Calculated properties

Na3Cr3SnS8 in R-3m was studied in r²SCAN, where its principal component of the electric field gradient at the sodium site equals -0.38 ×10²¹ V/m², its EFG asymmetry parameter η at the Na site equals 1, its magnitude of e²qQ/h at the Na site equals 0.953 MHz, its highest nuclear quadrupole resonance frequency of sodium equals 0.550 MHz, its principal component of the electric field gradient at the chromium site equals 0.53 ×10²¹ V/m² and its EFG asymmetry parameter η at the Cr site equals 0.38.